First-principles data

single Na adatom on a free-standing pristine 1T-SnS2 monolayer, at the saddle point for penetration through the sheet / r²SCAN+rVV10 (remark: the spin state depends on the k-mesh) / Hirshfeld spin moment of Na: 0.00 μ_B / net spin moment: 1 μ_B